DFT results

* C₁₀H₁₆ClN₃O₃ (space group P1̄): r²SCAN+rVV10 number of 2p electrons per nitrogen atom in filled states 2.8, N 2p-band center vs. VBM (occupied states) -6.89 eV, number of 3p electrons per chlorine atom in filled states 5.7, Cl 3p-band center vs. VBM (occupied states) -1.60 eV
* CeFeSi₂ (space group P1̄): DFT-r2SCAN largest sphere-integrated spin magnetic moment 1.34 Bohr magnetons